Formula  Case  Functional  Remark  Distance from the Re atom to its nearest neighbour, F (charge +4) [Å]  Displacement of the Re atom from the lattice site (charge +4) [Å]  Distance from the Re atom to its nearest neighbour, F (charge +3) [Å]  Displacement of the Re atom from the lattice site (charge +3) [Å]  Distance from the Re atom to its nearest neighbour, F (charge +2) [Å]  Displacement of the Re atom from the lattice site (charge +2) [Å]
β-yttrium fluoride  point defect Re_Y  r2SCAN  this charge state isn't settled  1.88  0.13  1.90  0.33  1.98  0.17